Calculated properties

1. aminated m-HfO2(001) surface with bridging NH2 and bridging OH coverages of 3.8 and 3.8 nm⁻², respectively, surface Hf atom (bonded to 5 O and N, and to F of the adsorbate; 1.2 Å below the adsorbate-free surface's top heavy atom) beside intact adsorbed MoF6, surface concentration Γ = 0.95 nm⁻²: HSE06 ΔSCF on r2SCAN+rVV10 geometries (remark: its lab check passed, but had no case like this; the surface is metastable, as it has a lower form; at best metastable, as a reacted form is lower; less sure for a transition metal in a compound) Hf 4f7/2 binding energy shift relative to the substrate peak -0.12 eV